Computed values

## V_O + NH complex near the a-SiO2/a-InGaZnO4 interface, 0.7 Å into the amorphous InGaZnO4 from interface 2
r2SCAN results
remark: one site in one model; a metastable level in HSE06; the glass itself may hold the carrier; the passivant doesn't stay bonded at the defect; the same calculation in HSE06 missed its lab check
(+2/+1) charge transition level above the VBM of amorphous InGaZnO4: 0.83 eV
(+1/0) charge transition level above the VBM of amorphous InGaZnO4: 0.29 eV

## monoclinic hafnium dioxide, Sn(Hf)–Li(i) pair, charge 0, spin 1/2, about C1 symmetry, nucleus: Hf with 7 O at 2.03 to 2.27 Å, 3.94 Å from the atom with the most spin
DD-PBE0 on HSE06 geometries results
remark: this charge is never the stable one; the isotropic part lacks core polarization
¹⁷⁷Hf isotropic hyperfine parameter a_iso: 10.6 MHz
dipolar ¹⁷⁷Hf hyperfine coupling constant T (A∥ = a_iso + 2T): 0.81 MHz

## tungsten diselenide, tungsten recoil atom, 2H polytype, bonded to 6 Se, 150-atom cell at 0 K, at r2SCAN+rVV10's lattice, kicked about 3° off the line of one of its bonds, away from that neighbour, 42° from pointing at a bonded neighbour, 47° from the c axis, on a line that passes 1.4 Å from the Se atom 3.9 Å ahead
r²SCAN molecular dynamics results
remark: not checked against measurements; run without spin, though a magnetic state lies lower
stored energy E_stored of the relaxed displacement damage from a primary knock-on atom of 24.8 eV: 9.78 eV

## non-crystalline In–Ga–Zn oxide with [In]:[Ga]:[Zn] = 2:2:1, O atom (of a hydroxyl; neighbours Ga at 1.83 Å (which has 4 O), In at 2.18 Å (5 O); H at 0.986 Å; 0.99 Å from the defect) at interstitial H (charge +1; as a hydroxyl; nearest metals Ga at 2.3 Å, Ga at 2.5 Å, Zn at 2.6 Å, In at 2.7 Å and Zn at 3.2 Å), 1 eV broadening, energy scale calibrated to ZnO's measured peak
r²SCAN with a full core hole results
remark: such values missed their lab check; a learned potential made the glass
onset energy of the oxygen K-edge NEXAFS spectrum at the 0.25 Mb level: 533.56 eV
O K-edge XAS centroid (528–548 eV): 539.57 eV
photon energy of the 1st of 2 absorption maxima at the oxygen K edge: 534.7 eV
energy of the 2nd of 2 peaks in the O K-edge XANES: 539.4 eV

## hydrogen interstitial (H_i) in a-In-Al-Zn-O with In:Al:Zn = 3:1:2, mean over O sites bonded to 1 In + 1 Al + 2 Zn
r2SCAN results
remark: a learned potential made the glass; not checked against measurements
relative site energy versus the average O site (q = +1): 0.16 eV

## bond-breaking step CH3OH* → CH3O* + hydrogen adatom on ruthenium (0001) with a preadsorbed CH2CHCH2 density of 2.9 nm⁻², 1.02 nm² cell
optB88-vdW//rev-vdW-DF2 results
remark: the same calculation in rev-vdW-DF2 missed its lab check on clean surfaces' barriers; any barrier to entering the layer is left out
transition-state energy referenced to the vapour-phase reactant: -0.02 eV

## HZO (Pc), Mn(Hf), polar orthorhombic phase, Hf and Zr in alternate (001) planes, charge -2, spin 5/2, about C1 symmetry, nucleus: Mn with 6 O at 2.09 to 2.34 Å, part of the defect and with the most spin
HSE06 results
remark: transition-metal guests' couplings missed their lab check; the orbital term is left out, and may be large
⁵⁵Mn principal hyperfine coupling constant of smallest magnitude: -161 MHz
principal value of A(⁵⁵Mn) with the second-largest magnitude: -163 MHz
A(⁵⁵Mn) principal value of largest magnitude: -164 MHz
core contribution to the isotropic hyperfine coupling A_iso(⁵⁵Mn): -240 MHz

## gas-phase ion-pair formation e⁻ + HfCl(NMe2)3 → HfCl(NMe2)2⁻ + NMe2⁺ (rearranged) + e⁻
PBE0-D3(BJ)//ωB97X-D3(BJ) results
remark: not checked against measurements
thermodynamic threshold (T = 0 K): 9.57 eV

## diamond-cubic germanium, Hg(Ge), at the measured lattice, charge -1, spin 1/2, about Cs symmetry, nucleus: Ge with 3 Ge at 2.42 to 2.45 Å and 1 Hg at 2.51 Å, 4.1 Å from the atom with the most spin, mean of 2 alike
PBEsol on HSE06 geometries results
remark: probably depends on the cell's size; sensitive to the k-mesh; the isotropic part lacks core polarization
isotropic hyperfine coupling A_iso of the ⁷³Ge nucleus: -4.00 MHz
uniaxial part (A∥ − A_iso)/2 of the Ge-73 hyperfine tensor: -1.76 MHz

## bare GaAs(110), surface Ga atom (bonded to 3 As, and to Cl of the adsorbate; 0.5 Å below the adsorbate-free surface's top heavy atom) beside intact adsorbed ZrCl4, coverage 0.74 per nm²
r²SCAN on r²SCAN+rVV10 geometries results
atoms-in-molecules (AIM) charge on Ga in the ground state: 0.76 e
net Bader charge of the core-ionized gallium atom, core-hole charge included: 0.71 e

## Ni(acac)2 adsorbed on Al-terminated NiAl(100), acac: acetylacetonate
rev-vdW-DF2 results
shortest Ni-Al distance (adsorbate Ni, surface Al): 2.28 Å
nearest-neighbor distance from adsorbate Ni to surface Ni: 2.73 Å
shortest C-Al distance (adsorbate C, surface Al): 2.06 Å
shortest O-Al distance (adsorbate O, surface Al): 1.82 Å
maximum C–C bond distance in the adsorbate: 1.53 Å
maximum C–O bond distance in the adsorbate: 1.51 Å

## Ru solute at the CSL-matched Ir(111)‖Ti(0001) interface, one solute atom per 1.02 nm², matched at 16:13 surface cells, rotated by 13.9°, Ti strained by 2.7% and 2.7%
RPBE results
remark: not checked against measurements; an idealized interface, with no sites tried inside the Ti; the interface's composition is only metastable; a lower structure may exist
lowest segregation energy, referenced to a substitutional site in bulk Ir (negative values favour segregation): 0.04 eV

## α-gallium(III) nitride, Mn(Ga)–V(N) pair, charge -1, spin 2, about C1 symmetry, nucleus: Ga with 4 N at 1.92 to 1.96 Å, 5.36 Å from the atom with the most spin
HSE06 results
remark: may be spin-contaminated; the isotropic part lacks core polarization
gallium-69 hyperfine parameter along the principal axis of weakest coupling: -14.8 MHz
intermediate-magnitude principal value of the ⁶⁹Ga hyperfine tensor: -14.9 MHz
⁶⁹Ga A-tensor eigenvalue of largest magnitude: -16.3 MHz

## one-third dissociated H2S monolayer on zinc-blende ZnS(110) (one molecule per surface Zn, fragments SH and H), band of the S-H stretch of weakly hydrogen-bonded SH2 bonded to Zn (one mode per cell) at the reacting site after the step S-H* + HfCl4 → S-HfCl3* + HCl, 1.2 nm² cell
PBEsol results
remark: not checked against measurements; the product may have lower forms; rough, from few k-points
integrated IR absorption intensity per cell, summed over both in-plane polarisations: 2500 km/mol

## CF4 adsorbed on Si(111), with one Cl on each top Si atom, coverage 0.87 per nm², intact
r²SCAN+rVV10 results
closest-contact distance between adsorbate F and surface Cl atoms not bonded to each other: 3.35 Å
largest adsorption-induced change in C-F bond length: 0.000 Å

## amorphous oxide of In and Zn in the atomic ratio 1:5, O atom (bonded to 2 In and 3 Zn; 3.53 Å from the defect) at interstitial H (charge +1; as a hydroxyl; nearest metals Zn at 2.3 Å, Zn at 2.4 Å, Zn at 2.5 Å, Zn at 2.6 Å and Zn at 3.1 Å)
r2SCAN results
remark: not checked against measurements; a learned potential made the glass; without the cell's charged background, about 0.2 eV higher per unit of positive charge; with the core hole its sign may differ
initial-state chemical shift of the O 1s binding energy from its mean in the defect-free film: 0.22 eV
change in the atom's initial-state O 1s binding energy on introducing the defect: -0.10 eV

## theta-aluminium oxide, Hf(Al)–V(Al) pair, charge 0, spin 1, on the Al site with 4 O at a mean 1.77 Å and the Al site with 4 O at a mean 1.77 Å, about Cs symmetry, nucleus: Hf with 6 O at 1.83 to 2.28 Å, part of the defect, 3.36 Å from the atom with the most spin
DD-PBE0 on HSE06 geometries results
remark: the ground state is unsure; the isotropic part lacks core polarization
¹⁷⁷Hf isotropic hyperfine parameter a_iso: 0.01 MHz
dipolar ¹⁷⁷Hf hyperfine coupling constant T (A∥ = a_iso + 2T): 0.04 MHz

## amorphous TiO2 network, reaction Ti-O + H2S → Ti-SH + H-O of one molecule with one Ti-O bond, at one 1.96 Å bond picked as typical, with the attacked Ti bonded to 6 O, and the leaving O to 3 Ti at angles of 99° and 102° to the bond, in the product
r²SCAN+rVV10 results
remark: a learned potential made the glass; other bonds change too; the attacked bond doesn't fully break
Ti(attacked)–O(leaving) distance: 2.10 Å
d(Ti–S) between the attacked atom and the S from the molecule: 2.65 Å
distance between the attacking molecule's sulfur and the transferring hydrogen: 2.48 Å
distance between the leaving-group oxygen and the transferring hydrogen: 1.04 Å

## surface reaction SiH2Cl2* → SiHCl2* + H* on silicon-terminated CoSi2(111) precovered with 1.3 iPr-amd/nm², 1.49 nm² cell, iPr-amd: N,N'-diisopropylacetamidinate
optB88-vdW//rev-vdW-DF2 results
remark: not checked against measurements
surface reaction energy ΔE, each adsorbate in its own cell: -0.91 eV

## fluorinated ZnO(10-10) in the wurtzite structure, 11.9×10¹⁴ F/cm², ligand transfer F* + TaCl5 → Cl* + TaFCl4, which hands Cl to a top Zn atom (originally bonded to 4 F and 1 O), 1.34 nm² cell
HSE06-D3(BJ)//r²SCAN+rVV10 results
remark: not checked against measurements; the surface is metastable, as it has a lower form
energy of the most strongly bound state found relative to the separated reactants: -2.57 eV
ΔE from the most strongly bound state found to the isolated products: 1.74 eV

## bare (010) β-Ga2O3, Cl atom (bonded to 2 Ga of the surface) of the adsorbed product of the step TiCl4 → TiCl3* + Cl*, coverage 0.73 per nm²
HSE06 ΔSCF on r²SCAN+rVV10 geometries results
remark: its lab check passed, but had no case like this; the surface is metastable, as it has a lower form; the product may have lower forms
Cl 2p3/2 core-level binding energy (CLBE, from the surface's pre-adsorption vacuum level, aligned to one measured peak): 205.39 eV

## bare Pd(111) following chlorine adsorption, 11.4 × 10¹⁴ cm⁻² Cl added, reaction 1/2 Cl2(g) → Cl(surface), 0.79 nm² cell
RPBE//r²SCAN+rVV10 results
remark: r2SCAN+rVV10 missed its lab check; a rebuilt layer, which a real surface needn't reach; its electronic state is in doubt; r2SCAN+rVV10's magnetism here may be an artefact
cumulative average reaction energy up to this coverage, starting from zero: -0.80 eV
average reaction energy from 7.6 per nm² to this coverage: -0.64 eV

## Os2Al3 (I4/mmm), isolated 3.09 nm thick (101) slab, 51 atomic layers, both faces Al-terminated and cut 0.59 Å above the next Al layer
r2SCAN results
remark: magnetic here, unlike the bulk, perhaps spuriously; functionals differ widely on its moments
electronic density of states at the Fermi energy, N(E_F): 0.259 states/(eV atom)

## non-crystalline In–Ga–Zn oxide with [In]:[Ga]:[Zn] = 5:1:3, O atom (bonded to 3 In and 1 Zn; to 4 In without the defect; 3.66 Å from the defect) at interstitial H (charge +1; as a hydroxyl; nearest metals Zn at 2.6 Å, In at 2.6 Å, In at 2.7 Å, In at 2.7 Å and In at 2.8 Å)
r2SCAN results
remark: such values missed their lab check; a learned potential made the glass; the sign means little, as η is near 1
C_Q(¹⁷O): 2.60 MHz
EFG asymmetry parameter η: 0.91

## TaC (Fm-3m), K on Ta's site, rich limits set by the pure elements or spontaneous vacancies, ignoring other compounds
optB86b-vdW on r²SCAN geometries results
remark: not checked against measurements
K impurity formation energy in the Ta-rich limit, referenced to bulk K: 5.68 eV
K impurity formation energy in the C-rich limit, referenced to bulk K: 5.09 eV

## conversion of surface-bound HCOOH to surface-bound CHOH and one O adatom on Mo(110) with acac preadsorbed at an areal density of 2.3 nm⁻², 1.75 nm² cell, acac: acetylacetonate
harmonic transition-state theory on RPBE//rev-vdW-DF2 results
remark: the layer has a lower arrangement that the search missed; the reactant is unbound in this method, so this means little
log10 of the rate constant of the forward reaction in s⁻¹ at 200 °C: 13.0
log10 of the rate constant of the forward reaction in s⁻¹ at 300 °C: 13.1
log10 of the rate constant of the forward reaction in s⁻¹ at 400 °C: 13.1

## Si2H6 adsorbed on Co/Si-terminated CoSi(100) precovered with 2.6 acac per nm², 1.56 nm² cell, acac: acetylacetonate
optB88-vdW//rev-vdW-DF2 results
remark: the same calculation in rev-vdW-DF2 missed its lab check on clean surfaces; the surface itself rearranges; the layer rearranges into a higher form than its reference, and a lower one may exist; it may split as it lands
chemisorption or physisorption energy (negative if bound): -0.62 eV

## gaseous GaCl2(OSiMe3), name: dichloro(trimethylsiloxo)gallium
binary-encounter-Bethe (BEB) theory on G0W0 levels//ωB97X-D3(BJ) results
remark: not checked against measurements
electron-impact TICS at 12 eV: 0.253 Å²
electron-impact TICS at 15 eV: 2.57 Å²
electron-impact TICS at 20 eV: 8.16 Å²
electron-impact TICS at 30 eV: 15.7 Å²
electron-impact TICS at 50 eV: 21.9 Å²
electron-impact TICS at 70 eV: 23.1 Å²

## non-crystalline In–Ga–Zn oxide with [In]:[Ga]:[Zn] = 3:1:1, O atom (bonded to 2 In and 2 Ga; 2.57 Å from the defect) at interstitial H (charge +1; as a hydroxyl; nearest metals Ga at 2.4 Å, In at 2.6 Å, Ga at 2.6 Å, In at 2.9 Å and In at 2.9 Å)
LAK on r²SCAN geometries results
remark: such values missed their lab check; a learned potential made the glass
C_Q(¹⁷O): 2.10 MHz

## HCl-covered Cu2O(111) (14.5 HCl/nm², initially bare), removal of one surface atom as CuCl(g), 1.24 nm² cell
HSE06//r²SCAN+rVV10 results
remark: not checked against measurements; a rebuilt layer, which a real surface needn't reach; an upper bound
lowest removal energy found among the sites, with any ligands supplied by the surface: 1.23 eV

## SiH2N(CH3)2–H bond-breaking step SiH3N(CH3)2* → SiH2N(CH3)2* + H* on Si-terminated t-WSi2(112) with 9.6 CO nm⁻² preadsorbed, 1.24 nm² cell
r²SCAN+rVV10//rev-vdW-DF2 results
remark: the same calculation in rev-vdW-DF2 missed its lab check on clean surfaces' barriers; the layer has a lower arrangement that the search missed; the barrier may be far too high, as the path may not begin at the reactant's lowest pose; the saddle has no imaginary mode on a rigid slab; the surface itself rearranges; counts from the reactant's rearranged layer; the search may have missed a lower arrangement of the layer; may include a further rebuilding of the surface; the layer is metastable
E_TS(covered) − E_TS(clean), both relative to the gas phase: 1.34 eV

## gas-phase dissociation BMe2(Me-amd) → BMe2 + Me-amd, Me-amd: N,N'-dimethylacetamidinato
B2GP-PLYP-D3(BJ)//ωB97X-D3(BJ) results
remark: not checked against measurements
BDE(0 K): 5.18 eV